[SOGGA] NiPd7B4 [Cm, monoclinic]: density of states within about 0.4 eV of the Fermi level = 0.294 states/eV per atom